Computed values

Calculations on W2MoCrN4 (space group P-6m2) with DFT-PBEsol yield a calculated band gap of 0.00 eV.
With DFT-HSE06, we obtain for a (100)-oriented slab of ZrNb2C2 (roughly 10 angstroms thick, using the ordered phase's crystallographic axes, outermost carbon atoms replaced by boron) a calculated band gap of 0.00 eV.
With DFT-HSE06, we obtain for the (100) surface of FePdNi (space group I4mm) (3.9 Å film) a calculated band gap of 0.00 eV.
Calculations on the (10-10) surface of NaSrBi (space group P-62m) (14.4 Å film) with DFT-PBEsol yield a calculated band gap of 0.28 eV.
Calculations on the BaZnTiSe4(100) surface (space group P4/nbm) (12.2 Å thick film) with HSEsol+SOC yield a calculated band gap of 2.58 eV.
With DFT-HSE06, we obtain for a (110)-oriented slab of MnNi3Ga (roughly 8 angstroms thick, using the ordered phase's crystallographic axes, outermost nickel atoms replaced by platinum) a calculated band gap of 0.00 eV.
With LDA (VWN), we obtain for a two-dimensional structure of Mg2NiBr6 (space group C2/m) (1L) a calculated band gap of 0.77 eV.
As measured, bulk ZnTe (F-43m) has a band gap of 2.3 eV (300 K). With DFT-HSE06, we obtain for the ZnTe(010) surface (space group Pmmn) (13.2 Å thick film) a calculated band gap of 2.37 eV.
With HSE06+D3(BJ), we obtain for Mo2VReS8 (space group Imm2) a calculated band gap of 1.03 eV.
With DFT-PBEsol, we obtain for Ga4Al2AsSb5 (space group Cm) a calculated band gap of 0.00 eV.
With rVV10, we obtain for Ta2MoS5Se (space group Cm) a calculated band gap of 0.00 eV.
Calculations on InRuCo2C (space group Cmmm) with DFT-HSE06 yield a calculated band gap of 0.00 eV.
Calculations on Fe4Ir4Mn4Al3Ga (space group P-43m) with DFT-HSE06 yield a calculated band gap of 0.00 eV.
With DFT-PBEsol, we obtain for In3CuAl3Ge2 (space group P-62m) a calculated band gap of 0.00 eV.
With r2SCAN+SOC, we obtain for the (100) surface of ZrAu2Al2 (space group P4/nmm) (6.1 Å film) a calculated band gap of 0.00 eV.
With r2SCAN+SOC, we obtain for RhPt2Zn3 (space group P4/mmm) a calculated band gap of 0.00 eV.
Calculations on the V11Co(001) surface (space group Immm) (12.3 Å thick film) with DFT-r2SCAN yield a calculated band gap of 0.00 eV.
Calculations on the (110) surface of Pd5Zn4Al (space group P4/mmm) (8.8 Å film) with DFT-r2SCAN yield a calculated band gap of 0.00 eV.
With DFT-HSE06, we obtain for the (010) surface of PdIn2 (space group Fddd) (7.4 Å film) a calculated band gap of 0.00 eV.
With DFT-HSE06, we obtain for the K2Se5(010) surface (space group C2/m) (12.4 Å thick film) a calculated band gap of 1.59 eV.
Calculations on the Zn3S2Se(11-20) surface (space group P3m1) (7.7 Å thick film) with HSE06@PBE yield a calculated band gap of 3.35 eV.
With DFT-HSE06, we obtain for InGaNb2O8 (space group P2) a calculated band gap of 4.72 eV.
With HSE12s, we obtain for Rh2NiZn3 (space group P-3m1) a calculated band gap of 0.00 eV.
Calculations on the Cs2SrSn2S4(100) surface (space group C2/m) (7.9 Å thick film) with DFT-PBEsol yield a calculated band gap of 1.66 eV.